First-principles data

formula, system, theory, incipient In–Br bond distance [Å], MBO(In···Br) for the bond being formed
the transition state of the gas-phase ligand exchange TiBr4 + In(CH3)3 → Ti(CH3)Br3 + In(CH3)2Br, singlet path, ωB97X-D3(BJ), 2.84, 0.20